AgCuIn$_{2}$Bi$_{2}$ [F222], (110) face, 9.7 Å film by r2SCAN => work function 4.17 eV
TaMoS$_{2}$Se$_{2}$ [P2/m], nanosheet, 1 layer by rev-vdW-DF2 (remark: doubtful) => work function 6.02 eV
Zr$_{2}$MoN$_{3}$ [C2/m], (100) face, 17.1 Å film by PBEsol => work function 3.74 eV
SrPtIn [P2$_{1}$3], (001) face, 3.5 Å film by HISS => work function 3.65 eV
Ti$_{4}$C$_{2}$PSe [P$\bar{6}$m2], (11$\bar{2}$0) face, 6.4 Å film by HSE06 => work function 4.27 eV
ScZr$_{2}$Co, (100)-oriented slab, about 9 Å thick (on the ordered crystal's own axes), with Ir for the outermost Co by HSE06 => work function 3.57 eV
Sc$_{2}$HfNiCu$_{2}$Al$_{3}$ [Amm2], (010) face, 17.9 Å film by r2SCAN => work function 3.60 eV
In$_{3}$AsS$_{2}$ [Immm], (100) face, 7.9 Å film by r2SCAN => work function 4.60 eV